Simulation summary

When orthorhombic Li3BrCl2 (Fdd2) is calculated with DFT-HSE06, the calculated electronic band gap is 6.63 eV.
We ran DFT-HSE06 on tetragonal Fe3VSe4 (P-4) and found that its calculated electronic band gap is 1.62 eV.
We ran DFT-HSE06 on trigonal SrAgGaF6 (P-31c) and found that its calculated electronic band gap is 4.59 eV.
When davidlloydite (Zn3(AsO4)2·4H2O) is calculated with GW (G0W0 from r2SCAN), the calculated electronic band gap is 6.35 eV.
We ran DFT-r2SCAN on orthorhombic YZrGe4 (Amm2) and found that its calculated electronic band gap is 0.00 eV.
When tetragonal ZnNi2O4 (I41/a) is calculated with DFT-HSE06, the calculated electronic band gap is 1.72 eV.
When Tl2MgNiF6 (Fm-3m) is calculated with r2SCAN+U, the calculated electronic band gap is 3.90 eV.
We ran DFT-HSE06 on monoclinic CsOsC3O3Cl3 (P21/c) and found that its calculated electronic band gap is 5.08 eV.
We ran DFT-r2SCAN on orthorhombic Ba7Sn3O2 (Cmmm) and found that its calculated electronic band gap is 0.00 eV.
We ran DFT-r2SCAN on tetragonal TaMn2Fe5 (I4/mmm) and found that its calculated electronic band gap is 0.00 eV.
When tetragonal CuMg30NiO32 (P4/mmm) is calculated with DFT-HSE06, the calculated electronic band gap is 2.88 eV.
When monoclinic Hf2TiS6 (C2/m) is calculated with DFT-HSE06, the calculated electronic band gap is 1.31 eV.
When monoclinic Rb2NaVI6 (C2/m) is calculated with r2SCAN+U+rVV10, the calculated electronic band gap is 1.04 eV.
When monoclinic Ba2MnRuO6 (C2/m) is calculated with DFT-HSE06, the calculated electronic band gap is 1.43 eV.
When trigonal NaRhTe2 (P-3m1) is calculated with DFT-HSE06, the calculated electronic band gap is 0.72 eV.
When Ti3NiRh2GaAl2 (Amm2) is calculated with DFT-r2SCAN, the calculated electronic band gap is 0.00 eV.
When triclinic C32H34N4O10 (P-1) is calculated with r2SCAN+rVV10, the calculated electronic band gap is 1.05 eV.
We ran DFT-HSE06 on Th2Ru2Pb (Cmmm) and found that its calculated electronic band gap is 0.00 eV.
When tetragonal Gd5AgS8 (I-4) is calculated with DFT-HSE06, the calculated electronic band gap is 2.37 eV.
We ran DFT-r2SCAN on hexagonal Mg3RhCu2In3 (P-62m) and found that its calculated electronic band gap is 0.00 eV.
When orthorhombic Mg2PaN3 (Immm) is calculated with DFT-HSE06, the calculated electronic band gap is 3.10 eV.
We ran DFT-HSE06 on tetragonal Sr3Ag2Sc2O5S2 (I4/mmm) and found that its calculated electronic band gap is 2.52 eV.
When monoclinic Ta5Mo (P2/m) is calculated with DFT-r2SCAN, the calculated electronic band gap is 0.00 eV.
When orthorhombic CsCe2Se6 (Immm) is calculated with DFT-HSE06, the calculated electronic band gap is 0.00 eV.